Calculated properties

- Co(0001) (clean surface), surface Co atom (bonded to 2 H and 9 Co; 0.1 Å above the adsorbate-free surface's top heavy atom) beside the adsorbed product of the step H2 → H* + H* (H2 dissociates at a bond to H), coverage = 1.19/nm2: r2SCAN+rVV10 (remark: the product may have lower forms) r(Co-H) 1.75 angstrom, smallest bond length d(Co–Co) 2.46 angstrom, max. Co-Co bond distance 2.48 angstrom